Relaxed structures from a DFT study of W on Ge's site at the 90° Shockley partial in Ge (Fd-3m)

They can include metastable forms and reference structures, such as a clean host or a free molecule. Learned potentials proposed many of the starting structures, and made any amorphous part.

The defect in the dipole's cell (Ge575W, net moment 2 μB), relaxed in r2SCAN:
576
Lattice="19.6782 -19.7375 0.0104 21.9969 19.7375 -0.0297 0 0 16.0607" pbc="T T T"
Ge 22.781 -16.02 0.007
Ge 22.693 -13.562 0.008
Ge 18.043 -12.744 0.006
Ge 24.972 -12.697 0.009
Ge 11.005 -10.305 0.007
Ge 18.017 -10.276 0.008
Ge 24.947 -10.256 0.01
Ge 20.34 -9.456 0.01
Ge 20.371 -6.994 0.016
Ge 27.272 -7.004 0.014
Ge 15.732 -6.162 0.004
Ge 22.695 -6.17 0.017
Ge 29.575 -6.207 0.034
Ge 8.612 -6.142 0.004
Ge 15.837 -3.691 0.008
Ge 22.8 -3.71 0.024
Ge 3.824 -2.877 0.011
Ge 18.211 -2.881 0.013
Ge 25.13 -2.889 0.025
Ge 18.535 -0.428 0.02
Ge 25.388 -0.433 0.026
Ge 1.119 0.414 0.01
Ge 20.874 0.416 0.008
Ge 7.673 2.917 -0.006
Ge 21.16 2.87 0.013
Ge 28.174 2.864 0.01
Ge 14.363 3.019 0.022
Ge 30.62 3.541 0.003
Ge 23.507 3.701 0.014
Ge 16.666 3.764 0.011
Ge 30.647 6.058 -0.002
Ge 16.724 6.201 0.01
Ge 23.614 6.163 0.006
Ge 19.029 7.007 0.004
Ge 25.955 6.974 0.008
Ge 25.984 9.444 -0.003
Ge 12.159 9.457 -0.01
Ge 19.047 9.455 -0.001
Ge 14.455 10.262 0.014
Ge 21.351 10.282 -0.008
Ge 28.317 10.262 0.004
Ge 14.425 12.698 0.034
Ge 21.312 12.74 -0.018
Ge 28.289 12.74 -0.011
Ge 23.616 13.565 -0.018
Ge 23.517 16.025 -0.027
Ge 29.63 -3.765 0.057
Ge 31.926 -2.991 0.123
Ge 3.487 -0.414 0.07
Ge 7.949 0.449 0.069
Ge 27.718 0.435 0.087
Ge 13.934 0.641 0.282
Ge 32.4 -0.617 0.537
Ge 11.611 0.647 1.308
Ge 34.712 -0.618 1.655
Ge 11.046 2.999 1.844
Ge 12.199 -6.083 1.94
Ge 12.236 -3.577 1.875
Ge 39.326 0.413 1.926
Ge 8.716 7.063 1.942
Ge 17.033 -16.858 1.995
Ge 19.329 -16.019 2.009
Ge 19.228 -13.562 2.009
Ge 26.124 -13.53 2.001
Ge 14.499 -12.8 2.007
Ge 21.532 -12.736 2.012
Ge 14.499 -10.302 2.004
Ge 21.5 -10.278 2.014
Ge 28.378 -10.254 1.99
Ge 16.838 -9.467 2.017
Ge 30.691 -9.5 2.009
Ge 9.839 -9.438 2.017
Ge 23.804 -9.444 2.019
Ge 30.688 -7.083 2.021
Ge 16.874 -6.987 2.025
Ge 23.832 -6.993 2.023
Ge 9.845 -6.927 2.006
Ge 19.219 -6.173 2.025
Ge 26.142 -6.177 2.018
Ge 5.031 -3.687 2.025
Ge 19.327 -3.706 2.035
Ge 26.234 -3.724 2.031
Ge 35.208 -2.997 1.977
Ge 21.675 -2.878 2.032
Ge 7.354 -2.826 2.038
Ge 14.683 -2.816 1.993
Ge 21.934 -0.42 2.041
Ge 24.279 0.422 2.032
Ge 4.261 2.885 2.008
Ge 17.726 2.879 2.024
Ge 24.645 2.871 2.027
Ge 34.162 3.522 1.973
Ge 20.049 3.703 2.025
Ge 27.032 3.679 2.04
Ge 6.507 3.766 1.979
Ge 13.276 3.897 2.003
Ge 34.154 6.045 1.978
Ge 20.15 6.161 2.014
Ge 27.122 6.151 2.021
Ge 13.301 6.302 2.015
Ge 29.494 6.914 2.025
Ge 15.61 7.037 2.015
Ge 22.47 6.992 2.014
Ge 29.509 9.422 2.006
Ge 15.61 9.466 2.019
Ge 22.501 9.456 2.004
Ge 17.903 10.282 2.005
Ge 24.822 10.278 2.003
Ge 17.86 12.726 1.992
Ge 24.794 12.747 1.994
Ge 20.146 13.559 1.987
Ge 27.114 13.582 1.995
Ge 20.04 16.01 1.967
Ge 22.32 16.848 1.974
Ge 21.987 19.309 1.967
Ge 32.974 -6.284 2.089
Ge 32.959 -3.865 2.127
Ge 28.543 -2.921 2.059
Ge 28.777 -0.456 2.068
Ge 15.189 -0.385 2.094
Ge 4.663 0.434 2.077
Ge 17.508 0.422 2.054
Ge 31.702 2.746 2.092
Ge 7.079 -0.355 2.192
Ge 31.093 0.333 2.363
Ge 11.749 -0.357 3.613
Ge 35.754 0.351 3.749
Ge 11.133 -2.764 3.91
Ge 38.166 -0.437 3.893
Ge 35.486 2.821 3.949
Ge 9.888 3.852 3.864
Ge 9.874 6.274 3.925
Ge 20.506 -16.852 4.015
Ge 22.786 -16.013 4.024
Ge 15.726 -13.585 4.007
Ge 22.687 -13.562 4.02
Ge 18.046 -12.752 4.016
Ge 24.975 -12.732 4.018
Ge 11.007 -10.302 4.019
Ge 18.021 -10.285 4.019
Ge 24.938 -10.288 4.02
Ge 20.343 -9.462 4.022
Ge 27.231 -9.472 4.005
Ge 13.336 -9.428 4.003
Ge 20.377 -7 4.026
Ge 27.236 -7.045 4.022
Ge 13.352 -6.923 3.984
Ge 29.544 -6.311 4.022
Ge 22.697 -6.169 4.029
Ge 8.683 -6.053 4.025
Ge 15.715 -6.131 4.03
Ge 29.572 -3.906 4.038
Ge 36.324 -3.762 4.01
Ge 22.803 -3.712 4.033
Ge 15.791 -3.649 4.042
Ge 8.67 -3.532 4.019
Ge 3.794 -2.886 4.019
Ge 18.186 -2.864 4.044
Ge 25.125 -2.887 4.033
Ge 3.461 -0.423 4.02
Ge 25.357 -0.43 4.042
Ge 1.128 0.422 3.981
Ge 27.669 0.386 4.045
Ge 14.298 2.909 3.989
Ge 21.167 2.873 4.038
Ge 7.621 3.015 4.013
Ge 16.612 3.71 4.026
Ge 23.514 3.704 4.038
Ge 37.806 3.684 3.968
Ge 16.701 6.164 4.022
Ge 23.623 6.171 4.024
Ge 33 6.926 3.997
Ge 19.011 6.982 4.018
Ge 25.966 6.99 4.026
Ge 12.162 7.068 4.02
Ge 19.037 9.434 4.008
Ge 12.156 9.485 4.026
Ge 26.001 9.468 4.013
Ge 14.468 10.243 4.038
Ge 21.339 10.271 4.01
Ge 28.343 10.296 4.006
Ge 21.302 12.729 3.997
Ge 28.338 12.793 3.997
Ge 16.716 13.53 4.008
Ge 23.605 13.555 3.996
Ge 23.497 16.013 3.983
Ge 18.894 16.85 3.975
Ge 31.807 -3.018 4.15
Ge 18.501 -0.411 4.115
Ge 14.045 0.447 4.073
Ge 20.87 0.419 4.086
Ge 28.169 2.818 4.063
Ge 30.612 3.578 4.127
Ge 30.646 6.082 4.069
Ge 14.451 12.664 4.063
Ge 8.048 0.626 4.297
Ge 31.255 -0.664 4.664
Ge 10.359 0.639 5.343
Ge 28.976 -0.653 5.811
Ge 34.924 -0.443 5.885
Ge 39.343 0.411 5.906
Ge 10.922 2.98 5.873
Ge 17.016 -16.862 6.011
Ge 19.318 -16.029 6.023
Ge 19.223 -13.568 6.027
Ge 26.121 -13.514 6.04
Ge 14.558 -12.737 6.016
Ge 21.527 -12.744 6.03
Ge 14.53 -10.259 6.008
Ge 21.493 -10.287 6.032
Ge 28.386 -10.264 6.006
Ge 23.797 -9.461 6.028
Ge 30.686 -9.467 6.041
Ge 9.84 -9.439 6.029
Ge 16.863 -9.445 6.024
Ge 16.894 -6.976 6.025
Ge 23.819 -7.013 6.036
Ge 9.845 -6.934 6.029
Ge 19.237 -6.167 6.033
Ge 26.125 -6.209 6.03
Ge 12.195 -6.088 6.008
Ge 26.19 -3.772 6.039
Ge 5.012 -3.707 6.018
Ge 19.347 -3.705 6.037
Ge 12.223 -3.585 5.987
Ge 28.494 -3.027 6.024
Ge 21.695 -2.874 6.042
Ge 35.17 -2.916 6.001
Ge 7.315 -2.821 6.014
Ge 4.265 2.898 6.021
Ge 17.709 2.875 6.041
Ge 13.233 3.743 6.005
Ge 20.041 3.699 6.04
Ge 34.324 3.673 5.997
Ge 6.517 3.789 6.041
Ge 34.236 6.149 5.999
Ge 13.267 6.189 6.014
Ge 20.144 6.161 6.03
Ge 27.119 6.154 6.04
Ge 8.731 7.042 5.96
Ge 15.576 6.984 6.03
Ge 22.468 6.986 6.03
Ge 29.471 6.97 6.044
Ge 15.597 9.422 6.039
Ge 22.498 9.45 6.019
Ge 29.499 9.457 6.023
Ge 17.896 10.248 6.015
Ge 24.819 10.272 6.019
Ge 17.868 12.692 6.001
Ge 24.786 12.739 6.005
Ge 20.147 13.557 6.002
Ge 27.105 13.564 6.003
Ge 20.055 16.015 5.987
Ge 22.336 16.853 5.992
Ge 22.03 19.319 5.959
Ge 30.684 -7.047 6.05
Ge 32.982 -6.269 6.075
Ge 32.954 -3.846 6.116
Ge 14.638 -2.814 6.075
Ge 6.796 -0.384 6.123
Ge 22.015 -0.423 6.077
Ge 4.489 0.43 6.055
Ge 17.33 0.43 6.122
Ge 24.363 0.418 6.084
Ge 32.003 2.81 6.102
Ge 24.652 2.874 6.051
Ge 27.026 3.678 6.057
Ge 14.902 -0.346 6.216
Ge 32.651 0.4 6.33
Ge 10.226 -0.389 7.622
Ge 10.851 -2.801 7.917
Ge 36.047 0.39 7.875
Ge 9.889 3.84 7.915
Ge 20.498 -16.856 8.034
Ge 22.781 -16.02 8.038
Ge 15.74 -13.558 8.031
Ge 22.692 -13.562 8.038
Ge 18.057 -12.734 8.037
Ge 24.972 -12.698 8.039
Ge 11.014 -10.285 8.038
Ge 18.025 -10.266 8.038
Ge 24.947 -10.256 8.039
Ge 13.351 -9.447 8.019
Ge 20.347 -9.449 8.041
Ge 27.25 -9.441 8.015
Ge 13.382 -6.96 7.999
Ge 20.38 -6.986 8.046
Ge 27.272 -7.003 8.034
Ge 15.739 -6.155 8.036
Ge 22.706 -6.164 8.046
Ge 8.612 -6.141 8.034
Ge 36.328 -3.796 7.98
Ge 8.527 -3.665 8.024
Ge 15.842 -3.686 8.041
Ge 3.825 -2.876 8.042
Ge 18.218 -2.876 8.047
Ge 25.148 -2.879 8.045
Ge 25.602 -0.442 8.03
Ge 38.345 -0.434 7.954
Ge 28.07 0.339 7.952
Ge 1.116 0.414 8.046
Ge 28.253 2.82 8.026
Ge 35.534 2.83 8.004
Ge 7.67 2.917 8.024
Ge 30.657 3.607 8.046
Ge 37.833 3.712 8.005
Ge 16.662 3.766 8.044
Ge 30.663 6.106 8.032
Ge 16.722 6.201 8.042
Ge 23.616 6.163 8.043
Ge 9.865 6.262 7.971
Ge 33.011 6.95 8.006
Ge 12.162 7.041 8.017
Ge 19.026 7.009 8.035
Ge 25.957 6.975 8.044
Ge 25.984 9.446 8.031
Ge 12.157 9.464 8.027
Ge 19.046 9.457 8.029
Ge 14.462 10.245 8.045
Ge 21.349 10.285 8.024
Ge 28.316 10.267 8.033
Ge 21.312 12.742 8.013
Ge 28.288 12.744 8.018
Ge 16.722 13.507 7.999
Ge 23.616 13.569 8.013
Ge 23.518 16.029 8.006
Ge 18.897 16.836 7.992
Ge 29.581 -6.208 8.057
Ge 29.619 -3.767 8.059
Ge 22.813 -3.701 8.051
Ge 3.485 -0.413 8.102
Ge 18.548 -0.425 8.065
Ge 7.944 0.449 8.098
Ge 20.894 0.416 8.063
Ge 21.165 2.87 8.051
Ge 14.359 3.019 8.054
Ge 23.513 3.699 8.056
Ge 14.439 12.674 8.067
Ge 31.926 -2.994 8.16
Ge 13.926 0.642 8.314
Ge 32.499 -0.633 8.57
Ge 11.604 0.648 9.339
Ge 34.794 -0.637 9.685
Ge 12.236 -3.575 9.906
Ge 11.043 3 9.875
Ge 17.039 -16.856 10.037
Ge 19.334 -16.018 10.044
Ge 19.23 -13.561 10.044
Ge 26.124 -13.527 10.032
Ge 14.521 -12.776 10.039
Ge 21.533 -12.737 10.045
Ge 14.512 -10.284 10.036
Ge 21.5 -10.281 10.045
Ge 28.378 -10.248 10.022
Ge 16.849 -9.455 10.049
Ge 23.803 -9.45 10.049
Ge 30.687 -9.484 10.046
Ge 9.843 -9.432 10.049
Ge 9.846 -6.922 10.037
Ge 26.141 -6.197 10.046
Ge 12.201 -6.08 9.972
Ge 26.216 -3.754 10.049
Ge 35.22 -3.026 10.001
Ge 14.682 -2.815 10.024
Ge 24.432 0.401 10.04
Ge 39.349 0.416 9.998
Ge 4.261 2.887 10.04
Ge 24.685 2.861 10.05
Ge 27.075 3.646 10.049
Ge 34.219 3.58 10.009
Ge 6.506 3.768 10.01
Ge 13.272 3.898 10.033
Ge 27.14 6.131 10.039
Ge 34.181 6.087 10.01
Ge 20.148 6.165 10.044
Ge 13.299 6.303 10.046
Ge 15.609 7.035 10.048
Ge 22.468 6.996 10.044
Ge 8.716 7.067 9.973
Ge 29.51 9.436 10.035
Ge 22.5 9.459 10.035
Ge 17.903 10.281 10.035
Ge 24.821 10.283 10.033
Ge 17.863 12.724 10.025
Ge 24.793 12.75 10.025
Ge 20.149 13.558 10.021
Ge 27.114 13.582 10.027
Ge 20.046 16.008 10.006
Ge 22.324 16.849 10.011
Ge 22.002 19.311 10.019
Ge 30.682 -7.061 10.063
Ge 16.884 -6.977 10.056
Ge 23.831 -7.002 10.052
Ge 32.981 -6.299 10.107
Ge 19.231 -6.166 10.056
Ge 5.03 -3.686 10.057
Ge 19.342 -3.698 10.065
Ge 28.53 -2.983 10.083
Ge 21.696 -2.872 10.061
Ge 7.353 -2.825 10.069
Ge 28.96 -0.555 10.106
Ge 15.183 -0.384 10.123
Ge 22.027 -0.421 10.066
Ge 4.662 0.435 10.11
Ge 17.499 0.425 10.083
Ge 31.787 2.847 10.11
Ge 17.724 2.882 10.055
Ge 20.046 3.708 10.054
Ge 29.498 6.934 10.057
Ge 15.611 9.461 10.054
Ge 32.966 -3.886 10.154
Ge 7.078 -0.355 10.223
Ge 31.454 0.416 10.464
Ge 11.745 -0.357 11.643
Ge 35.706 0.329 11.825
Ge 11.132 -2.764 11.941
Ge 38.138 -0.44 11.942
Ge 9.886 3.853 11.895
Ge 15.722 -13.589 12.043
Ge 18.044 -12.754 12.05
Ge 27.241 -9.454 12.038
Ge 13.339 -9.425 12.035
Ge 13.355 -6.92 12.015
Ge 36.324 -3.773 12.046
Ge 8.669 -3.532 12.05
Ge 1.138 0.424 12.028
Ge 35.478 2.808 11.996
Ge 14.296 2.909 12.018
Ge 7.62 3.016 12.044
Ge 23.523 3.7 12.048
Ge 37.799 3.678 12.005
Ge 23.626 6.168 12.045
Ge 9.873 6.276 11.956
Ge 33.004 6.934 12.031
Ge 19.01 6.985 12.049
Ge 25.971 6.984 12.04
Ge 19.036 9.437 12.04
Ge 26.003 9.464 12.035
Ge 21.339 10.272 12.041
Ge 28.343 10.297 12.039
Ge 21.302 12.729 12.031
Ge 28.338 12.794 12.029
Ge 16.715 13.524 12.04
Ge 23.605 13.555 12.029
Ge 23.497 16.012 12.019
Ge 18.89 16.849 12.009
Ge 20.509 -16.85 12.052
Ge 22.789 -16.009 12.057
Ge 22.691 -13.557 12.053
Ge 24.98 -12.724 12.05
Ge 11.011 -10.297 12.052
Ge 18.021 -10.286 12.051
Ge 24.946 -10.278 12.053
Ge 20.345 -9.463 12.054
Ge 20.382 -7 12.058
Ge 27.252 -7.02 12.058
Ge 29.558 -6.259 12.077
Ge 22.706 -6.171 12.062
Ge 8.683 -6.054 12.056
Ge 15.718 -6.129 12.06
Ge 29.643 -3.823 12.083
Ge 22.812 -3.712 12.066
Ge 15.794 -3.647 12.071
Ge 3.795 -2.886 12.053
Ge 18.19 -2.863 12.07
Ge 25.147 -2.908 12.067
Ge 31.894 -2.852 12.113
Ge 25.474 -0.465 12.086
Ge 3.467 -0.423 12.059
Ge 18.511 -0.41 12.128
Ge 14.039 0.447 12.101
Ge 20.886 0.417 12.082
Ge 27.848 0.369 12.096
Ge 28.225 2.828 12.083
Ge 21.173 2.873 12.057
Ge 16.609 3.712 12.056
Ge 30.652 6.099 12.092
Ge 16.7 6.165 12.055
Ge 12.16 7.07 12.05
Ge 12.153 9.488 12.057
Ge 14.466 10.244 12.069
Ge 14.446 12.665 12.094
Ge 30.645 3.605 12.157
Ge 8.049 0.627 12.328
W 30.482 -0.77 12.402
Ge 10.359 0.64 13.374
Ge 34.687 -0.482 13.891
Ge 39.325 0.405 13.943
Ge 10.923 2.981 13.903
Ge 17.009 -16.867 14.045
Ge 14.53 -12.765 14.048
Ge 14.517 -10.279 14.039
Ge 28.385 -10.263 14.038
Ge 12.194 -6.09 14.039
Ge 5.013 -3.709 14.05
Ge 12.223 -3.587 14.017
Ge 35.153 -2.921 14.023
Ge 7.315 -2.822 14.046
Ge 34.257 3.609 14.032
Ge 13.234 3.742 14.034
Ge 34.204 6.101 14.03
Ge 13.268 6.187 14.042
Ge 8.731 7.043 13.991
Ge 22.499 9.447 14.046
Ge 17.894 10.25 14.048
Ge 24.821 10.267 14.044
Ge 17.863 12.693 14.036
Ge 24.787 12.735 14.034
Ge 20.143 13.557 14.034
Ge 27.106 13.562 14.035
Ge 20.047 16.015 14.021
Ge 22.33 16.852 14.025
Ge 22.019 19.318 13.995
Ge 19.313 -16.03 14.056
Ge 19.221 -13.57 14.06
Ge 26.122 -13.513 14.071
Ge 21.527 -12.743 14.062
Ge 21.495 -10.284 14.065
Ge 16.852 -9.457 14.055
Ge 23.801 -9.454 14.061
Ge 30.683 -9.466 14.072
Ge 9.839 -9.442 14.061
Ge 16.888 -6.985 14.055
Ge 23.827 -7.004 14.072
Ge 30.68 -7.047 14.089
Ge 9.844 -6.936 14.06
Ge 19.232 -6.173 14.062
Ge 26.138 -6.194 14.071
Ge 32.966 -6.25 14.094
Ge 26.216 -3.752 14.082
Ge 32.927 -3.826 14.106
Ge 19.344 -3.71 14.065
Ge 28.532 -2.961 14.092
Ge 21.694 -2.878 14.07
Ge 14.637 -2.814 14.103
Ge 22.002 -0.426 14.074
Ge 32.227 0.15 14.133
Ge 4.497 0.431 14.089
Ge 17.33 0.429 14.138
Ge 24.343 0.422 14.064
Ge 31.936 2.674 14.107
Ge 4.268 2.898 14.053
Ge 17.71 2.874 14.067
Ge 24.647 2.876 14.065
Ge 20.043 3.698 14.061
Ge 27.019 3.685 14.058
Ge 6.518 3.79 14.072
Ge 20.146 6.16 14.056
Ge 27.118 6.158 14.056
Ge 15.575 6.989 14.063
Ge 22.471 6.984 14.053
Ge 29.472 6.963 14.075
Ge 15.593 9.429 14.073
Ge 29.499 9.452 14.055
Ge 6.802 -0.384 14.156
Ge 14.902 -0.347 14.24
Ge 28.888 -0.516 14.271
Ge 10.231 -0.389 15.653
Ge 35.922 0.357 15.848
Ge 10.852 -2.802 15.947
Ge 9.891 3.839 15.945
Ge 13.342 -9.46 16.049
Ge 27.248 -9.442 16.048
Ge 13.377 -6.969 16.029
Ge 36.306 -3.79 16.014
Ge 38.259 -0.437 15.956
Ge 35.498 2.802 16.028
Ge 37.804 3.695 16.034
Ge 9.866 6.261 16
Ge 32.99 6.922 16.036
Ge 12.165 7.036 16.044
Ge 16.712 13.513 16.032
Ge 18.877 16.839 16.019
Ge 20.499 -16.857 16.063
Ge 15.723 -13.576 16.06
Ge 8.528 -3.666 16.054
